compound, space group, system, theory, remark, result
reaction Ru(CH2CHCHCH2)(PhEt)* → Ru(cyclo[C(CHCH3)CHCHCHCHCH])(CH2CHCHCH2)* + H* on Ru(0001), -, PhEt: ethylbenzene, rev-vdW-DF2, this method missed its lab check, activation barrier from the adsorbed reactant 0.46 eV; energy of the transition state relative to the gas-phase reactant -2.93 eV
gaseous NbBr, -, -, ωB97M-V//PBE0-D3(BJ), -, energy of the broken-symmetry triplet relative to the quintet 57.5 kJ/mol
GaSb-I, -, "Mo-on-Ga substitution, dopant-favourable growth limit, (Δμ_Mo, Δμ_Ga) = (-0.13, -0.42) eV with respect to the elements", r2SCAN+rVV10 with HSE06 band edges, an unsure finite-size correction; not checked against measurements, formation energy with Fermi level at valence band top (charge +1) 2.26 eV; formation energy with Fermi level at valence band top (charge 0) 2.64 eV; formation energy with Fermi level at valence band top (charge -1) 3.41 eV; formation energy with Fermi level in mid gap 2.64 eV
low-density amorphous InGaZnO4 (5.53 g/cm³), -, "Zn atom (bonded to 4 O; 2.54 Å from the defect) at interstitial H (charge -1; as H on metal; nearest metals Zn at 1.6 Å, Zn at 1.7 Å, Zn at 2.5 Å, Zn at 2.9 Å and Zn at 3.1 Å)", HSE06 on r2SCAN geometries, "such values missed their lab check; a learned potential made the glass; usually not the lowest form at this charge; includes a lasting rearrangement of the glass; the sign means little, as η is near 1", quadrupole coupling C_Q of ⁶⁷Zn -27.7 MHz
"model SiOCH: methylated a-SiO2, 2.8 Si-CH3 nm⁻², 1.4 OH nm⁻²", -, "reaction O-H* + Hf(MeCp)2Me2 → O-Hf(MeCp)2Me* + CH4 (Hf(MeCp)2Me2 = dimethylbis(methylcyclopentadienyl)hafnium), at a gas pressure of 10 Pa, in a 1.45 nm² simulation cell", transition-state theory on r2SCAN+rVV10, not checked against measurements; one patch of a glass that a learned potential made; the slab may have a lower form, Arrhenius activation energy of desorption of the gaseous product (250 °C) 0.04 eV; log10 of the prefactor of desorption of the gaseous product in s⁻¹ (250 °C) 12.9; log10 of the rate constant of desorption of the gaseous product in s⁻¹ (250 °C) 12.4
intermediate in the aqueous cleavage of the Al-N bond of [Al(OH)3-NH2]⁻ (a cluster model of AlN in an alkali) by HF with H3O⁺, -, "3 further explicit waters, etchant at 1 mol/L, its parts already together, a path on which the metal first binds the new group; at this point: with the bond whole and a new group other than water on the metal", B3LYP-D4/C-PCM, -, Al-N distance (bond to the leaving group) 2.055 Å; Al-F distance (new bond) 1.740 Å; angle between the new bond and the bond to the leaving group 89 degrees
amorphous oxide of In and Ga in the atomic ratio 1:2, -, "O atom (bonded to 2 In and 2 Ga at 2.07 to 2.14 Å), melt-quench model no. 1, without defects", r2SCAN with semicore states, "such values missed their lab check; a learned potential made the glass; the sign means little, as η is near 1", quadrupole coupling C_Q of ¹⁷O 1.71 MHz
HBr(a) → Br(a) + H(a) step on a hexagonal MoSi2(10-11) slab terminated by Si, -, -, harmonic transition-state theory on RPBE//rev-vdW-DF2, the surface itself rearranges, "log10 of the backward rate constant in s⁻¹ (300 °C, per site at unit coverages) 0.9"
GaAs, "F-43m, No. 216", "ordered substitutional alloy with Si occupying 1/8 of the As sites, Ga8As7Si (F-43m), uncharged cell, stretched in the [111] direction with all other strains free to relax", HSE06 on r2SCAN geometries, "not checked against measurements; a rough estimate, from a coarse k-mesh; earlier instabilities weren't tested", ideal tensile strength (estimated at r2SCAN's peak strain) 13.7 GPa
dissociation of an isolated InOF molecule into InF and O⁻ upon capture of a free electron, -, -, CCSD(T)//ωB97X-D3(BJ), not checked against measurements, thermochemical threshold energy at 0 K 0.64 eV
H-covered Si(001)-2×1 with rebonded SB steps, -, "reaction Si2H6(g) + H* → SiH3* + SiH4(g) (exchange with a surface group; the molecule's Si atom gives one of its own H atoms to the leaving group, and takes the surface's) at a surface Si atom that is rebonded to a step, 4.73 nm² cell", transition-state theory on ωB97M-V//r2SCAN+rVV10 with a CCSD(T) cluster correction, not checked against measurements, "log10 of the rate constant of crossing the barrier in s⁻¹ (from the adsorbed state, 800 °C) 3.5; log10 of the rate constant of crossing the barrier in s⁻¹ (from the adsorbed state, 1000 °C) 4.9"
surface reaction NO(ads) → N(ads) + O(ads) on Co/Si-terminated CoSi(100), -, -, harmonic transition-state theory on r2SCAN+rVV10//rev-vdW-DF2, the same calculation in rev-vdW-DF2 missed its lab check on barriers; the energy of spin polarization is rev-vdW-DF2's; the slab's lower magnetic state isn't used, "log10 of the forward rate constant in s⁻¹ (200 °C) 3.0; log10 of the forward rate constant in s⁻¹ (300 °C) 4.5; log10 of the forward rate constant in s⁻¹ (400 °C) 5.6; log10 of the backward rate constant in s⁻¹ (300 °C, per site at unit coverages) -8.8"
gaseous Ta(NtBu)Br2, -, name: dibromo(tert-butylimido)tantalum, ωB97M-V//ωB97X-D3(BJ), -, Ta 5d share of the orbital emptied by vertical ionization 71 %; Ta 6s share of the orbital emptied by vertical ionization 26 %; root-mean-square radius of the orbital emptied by vertical ionization 1.5 Å
"splitting of Si2H6* into 2 SiH3* on the silicon-terminated (210) plane of TiSi (b the shortest axis, a the longest)", -, -, rev-vdW-DF2, -, Si-Si distance in the transition state (breaking bond) 3.39 Å; magnitude of the transition state's imaginary frequency (rigid slab) 113 cm-1; net Bader charge on the adsorbate in the transition state -0.62 e; zero-point correction to the forward barrier -0.02 eV
CNC(CH3)(O)NC/Ni(111) adsorption system, -, -, r2SCAN+rVV10//rev-vdW-DF2, the same calculation in rev-vdW-DF2 missed its lab check, "formation energy (against CH4(g), NH3(g), H2O(g) and H2(g)) 7.06 eV"
decomposition of the SiO adsorbate to O and Si adatoms on silicon-terminated tetragonal WSi2(112), -, -, RPBE//rev-vdW-DF2, not checked against measurements; the surface itself rearranges, reaction energy (each species adsorbed separately) 0.12 eV